| Compound | Symmetry | Functional | Result |
|---|---|---|---|
| Cs₂Ni₂RhS₄ | #69 | r2SCAN+rVV10 | μ0M 0.054 T; spin polarization ratio at the Fermi level -100 % |
| GdCo₉Si₄ | #140 | r2SCAN | Gd-5d N(EF) per eV per Gd atom 0.40; Gd-4f N(EF) per eV per Gd atom 0.005; Co-3d N(EF) per eV per Co atom 0.35; Si-3p N(EF) per eV per Si atom 0.21 |